With RPA on RPBE's orbitals, for r2SCAN's lowest face, we obtain for NbZnGaAl in Pmmm a RPA surface energy of 1.15 J m⁻².